dicalcium nitride (Ca2N) (space group R-3m, rhombohedral)
functional: optB88-vdW
N(E) within ~0.2 eV of EF: 0.299 states/eV per atom
mean magnitude of the group velocity on the Fermi surface: 4.609 10⁵ m/s

C6H8N3O5Re (space group P-1, triclinic)
functional: r2SCAN+rVV10
remark: doubtful: it includes the strain energy of another functional's geometry
E_form: -0.6 eV/atom

CuAl2O4 (space group Fd-3m), +1% uniaxial strain along [001]
functional: MVS
total magnetic moment per atom: 0.1 μB per atom

Ti7Bi (space group I4/mmm, tetragonal)
functional: DFT (PBEsol)
atomic volume: 17 Å³/atom

BiAsSe (space group Pnma, orthorhombic)
functional: HSE06 hybrid DFT
N(E) within ~0.4 eV of EF: 0.043 states/eV per atom

Zr3TiCo4Ge4 (space group Pm, monoclinic)
functional: DFT (PBEsol)
atomic volume: 15 Å³/atom

MgHgZn2S4 (space group I-42m, tetragonal)
functional: MACE-MPA-0 (machine-learned potential)
lowest q = 0 optical phonon frequency ν_opt (minus sign if imaginary): 53.88 cm⁻¹

Pb3MgS4 (space group Pmn21, orthorhombic)
functional: PET-MAD-S 1.6 (machine-learned potential)
incompressibility: 48 GPa